We ran hybrid DFT (HSE06) on the (110) surface of Mg2Y3Ag in P4/mmm (7.8 Å film) and found that its work function is 3.52 eV.

When the (110) surface plane of Sn4AgSe5 in I4/m, tetragonal (6.5 Å thick) is calculated with BEEF-vdW, the work function is 4.58 eV.

When a (101)-oriented film of Ga2Ni2Sr (thickness: approx. 12 Å, indexing: ordered cell, substitution: Al for outermost Ga) is calculated with DFT (r2SCAN), the density of states within about 0.2 eV of the Fermi level is 0.513 states/eV per atom.

We ran PBEsol+D3(BJ) on a neutral cadmium vacancy (V_{Cd}) in CdSr2As2 in Cmc21, orthorhombic (30-atom cell, chemical potentials of the pure elements) (remark: doubtful: it includes the strain energy of another functional's geometry) and found that its formation energy is 2.51 eV.

When the (001) surface plane of clinopyroxene ZnCaGe2O6 (7.9 Å thick) is calculated with DFT (r2SCAN), the computed smallest direct gap is 3.397 eV.

When the (111) surface plane of MnSb2 (manganese diantimonide) in Pa-3, cubic (11.2 Å thick) is calculated with vdW-DF-cx, the computed band gap is 0.00 eV.

We ran vdW-DF-cx on the (001) surface plane of BiAuBaSe3 in P21/m, monoclinic (9.1 Å thick) and found that its computed band gap is 1.31 eV.

We ran PBEsol+SOC on Fe3VTa2 in P63/mmc, hexagonal and found that its density of states within about 0.4 eV of the Fermi level is 1.309 states/eV per atom, its largest spin moment on one atom is 0.797 μB and its largest orbital moment on one atom, in size is 0.064 μB.